* monoclinic ScOI (C2/m, #12), atomically thin sheet, layer number N = 1: LAK computed Eg 2.47 eV
* ScSbSe, (110) film, about 11 Å thick (on the ordered crystal's own axes), with Y for the outermost Sc: DFT-HSE06 computed Eg 0.00 eV
* hexagonal YbB2 (P6/mmm, #191), O substitutional on B, 1 of 36 replaced: MS-PBEl density of electronic states g(E) within roughly 0.4 eV on either side of the Fermi level 0.286 states/eV per atom
* orthorhombic Ti3MoRh(001) surface (Cmcm, #63), film thickness 8.8 Å: DFT-r2SCAN surface energy 2.24 J/m²
* trigonal InGa2TeSe2 (P3m1, #156), neutral Ga monovacancy (next to 1 In and 3 Te), 48-atom simulation cell, with respect to the elemental phases: rVV10 defect formation energy 1.97 eV
* tetragonal NbPd2 (I4/mmm, #139): mBEEF density of electronic states g(E) within roughly 0.2 eV on either side of the Fermi level 0.532 states/eV per atom, average vF 4.049 10⁵ m/s
* Sc2SnO2 (I4/mmm), (100) surface, 3.6 Å film: DFT-r2SCAN (remark: doubtful) workfunction 4.69 eV
* Ca4Zn2N2BiSb (I4/mmm): PET-OMAD-S (machine-learned potential) ΔEf -0.77 eV per atom
* CaTiO3 (R-3), (10-11) surface, 17.4 Å film: r2SCAN+rVV10 computed lowest direct bandgap 4.103 eV; vs lab value: bulk CaTiO3 (orthorhombic perovskite, Pnma): smallest direct gap 3.5 eV (Gamma-Gamma, approximate)
* hexagonal MoIr3 (P6_3/mmc, #194), Lu substitutional on Mo, 1 of 6 replaced: DFT-HSE06 substitution energy E_sub -1.21 eV
* tetragonal Cd5S4Se(100) surface (I-4, #82), film thickness 13.9 Å: HISS+SOC VBM depth below vacuum 6.77 eV
* MnFe3PtPd, film with its surfaces parallel to the (110) planes, about 8 Å thick, orientation given in the ordered crystal's axes, with titanium in place of the outermost manganese: DFT-PBEsol (remark: doubtful) mean nearest-neighbour (NN) spacing 2.484 Å, thickness t measured between outermost atomic centres 6.776 Å, minimum distance d_min from a substitution site to any atom in the rest of the slab 2.532 Å
* triclinic Ga4Al2AsSb5 (P1, #1), In substitutional on Ga (next to 4 Sb), 1 of 12 replaced: DFT-PBEsol computed largest Eg near the Fermi energy 0.329 eV, computed highest occupied to lowest unoccupied eigenvalue gap 0.329 eV
* La2AgSn2 (P4/mbm): r2SCAN+SOC computed Eg 0.00 eV
* tetragonal NaAlI4(100) surface (I-4, #82), film thickness 14.3 Å: DFT-HSE06 mean nearest-neighbour (NN) spacing 2.640 Å, separation of the film's two opposite outermost atomic planes 13.62 Å, minimum nearest-neighbour distance 2.521 Å
* Sc2NiAl4Ge2 (I4/mmm), (101) surface, 7.8 Å film: DFT-PBEsol workfunction 4.19 eV
* zircon-type HoVO4(100) surface, film thickness 3.6 Å: DFT-r2SCAN surface energy 0.45 J/m²
* NaSnBr3, Cl substitutional on Br (next to 3 Na and 3 Sn) in a sheet, 1 of 12 replaced: DFT (LDA) VBM depth below vacuum 6.60 eV
* monoclinic Y4GaAsS2 (P2/m, #10), neutral As monovacancy, 32 atoms per supercell: HISS density of electronic states g(E) within roughly 0.4 eV on either side of the Fermi level 0.243 states/eV per atom
* tetragonal Cr5Ir (P4/mmm, #123), neutral Cr monovacancy (14-fold site), 24 atoms per supercell: DFT-PBEsol density of electronic states g(E) within roughly 0.4 eV on either side of the Fermi level 1.133 states/eV per atom, spin polarization near the Fermi level 3.18 %
* orthorhombic MgGaAlO4 (Imma, #74): DFT-PBEsol mean high-frequency relative permittivity 3.384, long-wavelength index of refraction (isotropic average) 1.840
* monoclinic WO2Cl2 (Cc, #9), atomically thin sheet, 3 ML: DFT-r2SCAN electron affinity (EA) 5.85 eV
* rhombohedral Co3Cu5 (R-3m, #166): MACE-MPA-0 (machine-learned potential) Voigt–Reuss–Hill shear modulus 64.87 GPa, Young's modulus (Voigt–Reuss–Hill average) 170.7 GPa, elastic stiffness constant C11 285.8 GPa, elastic stiffness constant C12 125.9 GPa, elastic stiffness constant C13 76.96 GPa, elastic stiffness constant C33 266.7 GPa
* rhombohedral HfZrCS (R3m, #160), neutral C monovacancy, 28-atom simulation cell, with respect to the elemental phases: DFT-r2SCAN defect formation energy 3.77 eV